DFT results

r2SCAN run on orthorhombic Ag3Ca2 (#64) finished: D_calc = 5.47 g/cm³, energy relative to competing phases = 30 meV atom⁻¹, crystal binding energy relative to isolated atoms = 2.82 eV/atom, total DOS at the Fermi energy = 0.45 per eV per atom
r2SCAN run on trigonal Ge3SiO8 (#154) finished: D_calc = 3.88 g/cm³, energy relative to competing phases = 51 meV atom⁻¹, crystal binding energy relative to isolated atoms = 5.32 eV/atom
r2SCAN run on rhombohedral Co3FeGe (#166) finished: D_calc = 8.91 g/cm³, energy relative to competing phases = 30 meV atom⁻¹, crystal binding energy relative to isolated atoms = 4.68 eV/atom, total DOS at the Fermi energy = 0.35 per eV per atom
r2SCAN run on Pd32O (P-43m), no spin finished: D_calc = 11.59 g/cm³, crystal binding energy relative to isolated atoms = 4.04 eV/atom, total DOS at the Fermi energy = 1.802 per eV per atom